Calculated properties

amorphous InGaZnO4 cooled from the melt at 3 K/ps, O atom (bonded to 2 In, 1 Ga and 1 Zn; 2.96 Å from the defect) at an O vacancy (charge +2; the missing O was bonded to 1 In, 1 Ga and 2 Zn; nearest metals Zn at 2.1 Å, Zn at 2.2 Å, Ga at 2.2 Å, In at 2.3 Å and Ga at 2.9 Å) by DFT (r2SCAN) (remark: not checked against measurements; a learned potential made the glass; without the cell's charged background, about 0.2 eV higher per unit of positive charge; with the core hole its sign may differ) -> initial-state O 1s core-level shift (CLS) from the mean O binding energy in the defect-free film 0.22 eV, O 1s BE shift (initial state only, same atom, defective minus pristine) 0.08 eV
clean W(110) surface, reaction [C5H7O2]* + Hf(MeCp)2Me(OMe) → Me* + [C5H7O2]Hf(MeCp)2(OMe)* (Hf(MeCp)2Me(OMe) = methoxo(methyl)bis(methylcyclopentadienyl)hafnium) at a full inhibitor layer of acetylacetone (enol) (bound by Hacac → C5H7O2* + ½ H2; 2.7 per nm²), 1.48 nm² surface unit cell, gas-phase pressure of 10 Pa by transition-state theory on r2SCAN+rVV10 (remark: not checked against measurements; an unconfirmed saddle; with estimated vibrations) -> common logarithm of the net per-site reaction rate in s⁻¹ at 150 °C, competition from other reactions ignored -29.5, common logarithm of the net per-site reaction rate in s⁻¹ at 250 °C, competition from other reactions ignored -24.9, common logarithm of the net per-site reaction rate in s⁻¹ at 350 °C, competition from other reactions ignored -21.7
LuB2C (space group Pbam, #55), r²SCAN meta-GGA geometry, axes labelled b, a, c from longest to shortest by HSE06 + Boltzmann transport with a constant mean free path (remark: the same calculation in r2SCAN missed its lab check; so anisotropic that a polycrystal's value can lie far from the mean) -> low-field Hall coefficient R0 for H ∥ a at T = 295 K -1.66 ×10⁻¹⁰ m³/C, 295 K ordinary Hall coeff. (low field, B along b, − for electrons, + for holes) -0.596 ×10⁻¹⁰ m³/C, initial slope dρ_H/dB of the ordinary Hall resistivity at 295 K for B ∥ c (negative if electron-like) 0.124 ×10⁻¹⁰ m³/C, direction-averaged ordinary low-field Hall coefficient RH at 295 K (negative for electrons) -0.709 ×10⁻¹⁰ m³/C
bare Ru(0001), surface Ru atom (bonded to 9 Ru, and to 2 C of the adsorbate; 0.1 Å above the adsorbate-free surface's top heavy atom) beside intact adsorbed imidazole, coverage 0.99 per nm² by RPBE ΔSCF on r2SCAN+rVV10 geometries (remark: its lab check passed, but had no case like this) -> Ru 3d5/2 XPS peak position on a Fermi-referenced binding-energy scale calibrated with one measured line 279.70 eV, ruthenium 3d5/2 core-electron binding energy shift (ΔCEBE) from the same level in the substrate -0.30 eV
aqueous conversion of [V(OH)2(H2O)4]⁺ (octahedral, triplet) to [V(OH)2(H2O)3]⁺ (trigonal bipyramidal, triplet), equation balanced using liquid H2O by PBE0-D3(BJ)/SMD//B3LYP-D4 with no outer waters (remark: not checked against measurements) -> standard Gibbs free energy change at 25 °C -0.3 kJ/mol
Ti(CH3)Cl3 + AlH3 → TiHCl3 + AlH2(CH3) (gas-phase ligand exchange) by transition-state theory with Eckart tunneling on CCSD(T)//ωB97X-D3(BJ) (remark: not checked against measurements; a lower saddle may exist; overstated, as the saddle lies below the reactants; its basis overbinds saddles with such heavy atoms, so the barrier is probably too low) -> log10 k_HPL at 100 °C (k in cm³/molecule/s) -14.3, log10 k_HPL at 200 °C (k in cm³/molecule/s) -14.2, log10 k_HPL at 300 °C (k in cm³/molecule/s) -14.0, log10 k_HPL at 400 °C (k in cm³/molecule/s) -13.9
hydroxyl-terminated bixbyite In2O3(111) (3.4 bridging OH nm⁻²) with an additional 3.4 HF nm⁻² adsorbed, 1.78 nm^2 surface supercell by r2SCAN+rVV10 (remark: a rebuilt layer, which a real surface needn't reach) -> change in vacuum level on surface modification, aligned to the potential in the slab interior 1.58 eV
gaseous WF5(NEtMe)⁺, doublet, cation of: (ethylmethylamido)pentafluorotungsten by ωB97X-D3(BJ) (remark: the ion is at best metastable) -> minimum center–ligand bond length r(W–F) 1.805 Å, longest center-to-ligand W–F distance 1.821 Å, W–N interatomic distance 2.155 Å, θ_min(F–W–F) 89 degrees, maximum bond angle θ(F-W-F) 168 degrees, narrowest F–W–N angle 83 degrees
unsupported (001) nanosheet comprising 6 cationic layers of m-Hf0.5Zr0.5O2 (P21/c), alternating Hf/Zr layers, coverage of 2 NH3 per 27 Å² surface cell on each side by r2SCAN+rVV10 (remark: not checked against measurements; sensitive to the arrangement of H; the k-mesh can miss a band edge) -> ionization potential (IP) at the face with the higher vacuum level 4.40 eV, ionization energy of the surface with the lower vacuum level 4.23 eV
Co substituting for Mo in free-standing monolayer 2H-MoTe2 by r2SCAN+rVV10 (remark: such values missed their lab check) -> transition level ε(2+/1+) measured from the VBM -0.52 eV, transition level ε(2+/1+) measured down from the CBM 1.69 eV, position of the +2/+1 defect transition level relative to E_vac -5.59 eV, transition level ε(1+/0) measured from the VBM 0.21 eV, transition level ε(1+/0) measured down from the CBM 0.96 eV, position of the +1/0 defect transition level relative to E_vac -4.87 eV
amorphous In-Zn oxide (In:Zn = 1:1), In atom (neighbours O at 2.07, 2.12, 2.24, 2.29, 2.29 and 2.42 Å; nearest metal Zn at 3.14 Å; 4.12 Å from the defect) at an O vacancy (charge +1; the missing O was bonded to 1 In and 2 Zn; nearest metals Zn at 1.8 Å, In at 2.0 Å, Zn at 2.3 Å, Zn at 3.4 Å and Zn at 3.5 Å) by HSE06 on r2SCAN geometries (remark: not checked against measurements; a learned potential made the glass; this method's Ga and In couplings were 30 to 70% too small in two measured radicals; the isotropic part lacks core polarization; this form is never the stable one in HSE06) -> isotropic hyperfine constant A_iso of ¹¹⁵In 22.4 MHz, ¹¹⁵In HFCC (smallest-magnitude principal component) 20.6 MHz, middle eigenvalue of the In-115 hyperfine matrix (ordered by magnitude) 20.6 MHz, ¹¹⁵In A-tensor principal value (largest by absolute value) 25.9 MHz
gaseous Al(NCO), name: (isocyanato)aluminium by ωB97M-V//ωB97X-D3(BJ) -> Al 3s character of the orbital vacated on vertical ionization 74 %, Al 3p character of the orbital vacated on vertical ionization 14 %, N 2s character of the orbital vacated on vertical ionization 5 %, RMS radius of the orbital vacated by vertical ionization 1.5 Å
HfO2(-111) (monoclinic, initially bare) after O → S substitution at 1.5 nm⁻², 1.31 nm^2 surface supercell by r2SCAN+rVV10 -> highest occupied energy level in the top half of the slab with respect to vacuum -7.21 eV, CBM of the slab's upper half vs. vacuum -2.90 eV
Ba-alloyed SrTiO3 perovskite with 4 Ba on the Sr sublattice per 8 formula units, one quasi-random cell, (111) film at +2% biaxial strain, space group Cc, pseudocubic axes a ≤ b ≤ c, single domain at 0 K and fixed strain by DFT (LDA) (remark: the same calculation in r2SCAN+rVV10 missed its lab check; for one orientation of the dopants; the cell is polar, so this may be a frozen ferroelectric's response; omits the quantum motion that keeps real SrTiO3 non-polar) -> smallest principal value of the zero-frequency dielectric tensor 50.8, middle eigenvalue of the static dielectric tensor 79.2, static dielectric constant κ along the highest-permittivity principal axis 144
gas-phase reaction HfI(NMe2)3 → HfI(NMe2)2 + NMe2 by a collision-limit estimate on PBE0-D3(BJ) (remark: not checked against measurements) -> log10 k∞ (s⁻¹), upper bound, 200 °C -22.5, log10 k∞ (s⁻¹), upper bound, 300 °C -15.0, log10 k∞ (s⁻¹), upper bound, 400 °C -9.7
amorphous SiO2 with 4.1 OH/nm², (cyclopentadienyl)tris(dimethylamido)hafnium adsorbed on a full inhibitor layer of bis(dimethylamino)dimethylsilane (bound by SiMe2(NMe2)2 + H* → SiC4H12N* + C2H7N; 2.1 per nm²), less one molecule per cell,, simulation cell cross-section 1.45 nm² by transition-state theory on rev-vdW-DF2//r2SCAN+rVV10 (remark: not checked against measurements; one patch of a glass that a learned potential made; the reference layer relaxed to a lower form; the slab has a lower form; with estimated vibrations) -> kB T² d ln k_des/dT for molecular desorption at 250 °C 0.69 eV, log10 of the molecular desorption rate constant in s⁻¹ at 150 °C 10.8, log10 of the molecular desorption rate constant in s⁻¹ at 250 °C 12.4